First-principles data

Ge2As2Te5 (P-3m1, no. 164) (P-3m1 order with 43% unlike pairs) was studied in PET-OMat-S (machine-learned potential) (remark: doubtful: it includes the strain energy of another functional's geometry), where its energy relative to the P-3m1 ordering with 29% unlike pairs equals 0.039 meV per atom. Within r²SCAN+rVV10, Ge2V2Te5 (P-3m1, no. 164) (P-3m1 order with 0% unlike pairs) (remark: doubtful: it includes the strain energy of another functional's geometry) is found to have an energy relative to the P-3m1 ordering with 29% unlike pairs of -8.833 meV per atom. Within DFT (r2SCAN), Ge2Au2Te5 (P3m1, no. 156) (P3m1 order with 14% unlike pairs) (remark: doubtful: it includes the strain energy of another functional's geometry) is found to have an energy relative to the P-3m1 ordering with 29% unlike pairs of -24.22 meV per atom. Hg2Sb2Te5 (P-3m1, no. 164) (P-3m1 order with 43% unlike pairs) was studied in PBE+D3(BJ) (remark: doubtful: it includes the strain energy of another functional's geometry), where its energy relative to the P-3m1 ordering with 29% unlike pairs equals 28.80 meV per atom. Within DFT-LDA, Ge2Sc2Te5 (P-3m1) (P-3m1 order with 0% unlike pairs) (remark: doubtful: it includes the strain energy of another functional's geometry) is found to have an energy relative to the P-3m1 ordering with 29% unlike pairs of 50.18 meV per atom. Within PET-MAD-S 1.6 (machine-learned potential), Y2Ge2Te5 (P3m1) (P3m1 order with 43% unlike pairs) (remark: doubtful: it includes the strain energy of another functional's geometry) is found to have an energy relative to the P-3m1 ordering with 29% unlike pairs of 11.39 meV per atom. Pb2Sc2Se5 (P-3m1, no. 164) (P-3m1 order with 43% unlike pairs) was studied in PET-OMAD-S (machine-learned potential) (remark: doubtful: it includes the strain energy of another functional's geometry), where its energy relative to the P-3m1 ordering with 29% unlike pairs equals 24.34 meV per atom.